Calculated properties

We ran r2SCAN meta-GGA on Ti impurity in W$_{2}$C (tungsten semicarbide) (P$\bar{3}$1m, #162) (chemical-potential range limited by precipitation of the pure elements or by vacancies forming spontaneously, without other compounds as competing phases) (remark: this method missed its lab check) and found that its equilibrium activation energy of diffusion by W vacancies, from its most stable site (W-rich) is 4.44 eV and its equilibrium activation energy of diffusion by W vacancies, from its most stable site (C-rich) is 4.40 eV.